Task: estimate the r2SCAN+rVV10 result for InGeTe3 (space group R-3, no. 148) (temperature: 390, grain: 20).
Answer: lattice contribution to the c-axis thermal conductivity at 390 K from Boltzmann transport theory at the r2SCAN level 0.56 W m⁻¹ K⁻¹